Calculated properties

Task: estimate the revTPSS result for O2V [P4_2/mnm] (constrained to the NbO2 lattice).
Answer: theoretical bandgap 0.00 eV
Experimentally, unstrained O2V (phase not stated) has an optical gap of 0.6 eV (threshold of d-d transitions, semiconducting phase, optical absorption).

Q: What does HSE06@PBE give for Sr2ZnS3 [Pnma] (-1.2% biaxial strain in the (001) plane)?
A: The theoretical bandgap is 3.53 eV.